When Se-site P (PSe) (site 1 of 3) in triclinic Rb2Sb2SSe3 (space group P1, no. 1) (1/12 substitution) is calculated with DFT (LDA) (remark: doubtful: it includes the strain energy of another functional's geometry), the substitution energy is 1.97 eV.